Calculations on the loss of one H atom from adsorbed (CH3)3CN to the Mo(111) surface, leaving CH3C(CH2)(CH3)N* and H* with harmonic transition-state theory on r2SCAN+rVV10//rev-vdW-DF2 (remark: the same calculation in rev-vdW-DF2 missed its lab check on barriers) yield a log10(k1/s⁻¹), forward step, T = 200 °C of 7.2, a log10(k1/s⁻¹), forward step, T = 300 °C of 8.1, a log10(k1/s⁻¹), forward step, T = 400 °C of 8.7 and a log10 of the backward rate constant in site⁻¹ s⁻¹ at 300 °C and unit coverages of 4.4.
Calculations on the reaction CH3N* → CH3* + N* on Si-terminated TiSi(210) (axes b < c < a) with harmonic transition-state theory on r2SCAN+rVV10//rev-vdW-DF2 (remark: the same calculation in rev-vdW-DF2 missed its lab check on barriers) yield a log10(k1/s⁻¹), forward step, T = 200 °C of -5.0, a log10(k1/s⁻¹), forward step, T = 300 °C of -1.8, a log10(k1/s⁻¹), forward step, T = 400 °C of 0.5 and a log10 of the backward rate constant in site⁻¹ s⁻¹ at 300 °C and unit coverages of -1.0.
With harmonic transition-state theory on optB88-vdW//rev-vdW-DF2, we obtain for the reaction Ni(iPr-amd)* + H* → Ni* + HiPr-amd* on Ni-terminated δ-Ni2Si(100) (axes b < a < c) (HiPr-amd: N,N'-diisopropylacetamidine, iPr-amd: N,N'-diisopropylacetamidinate) (remark: the same calculation in rev-vdW-DF2 missed its lab check on barriers; the saddle is only one stage's, and another may be higher; DFT didn't follow the whole path) a 200 °C forward rate constant per site at unit coverages, log10(k/s⁻¹) of 2.2, a 300 °C forward rate constant per site at unit coverages, log10(k/s⁻¹) of 4.3, a 400 °C forward rate constant per site at unit coverages, log10(k/s⁻¹) of 5.7 and a log10 of the backward rate constant in site⁻¹ s⁻¹ at 300 °C and unit coverages of 5.2.
Calculations on the reaction Ti(cyclo[CCHCHCHCH])* → Ti* + cyclo[CCHCHCHCH]* on Si-terminated C54-TiSi2(111) with harmonic transition-state theory on optB88-vdW//rev-vdW-DF2 (remark: the same calculation in rev-vdW-DF2 missed its lab check on barriers) yield a log10(k1/s⁻¹), forward step, T = 200 °C of -10.0, a log10(k1/s⁻¹), forward step, T = 300 °C of -5.8 and a log10(k1/s⁻¹), forward step, T = 400 °C of -2.9.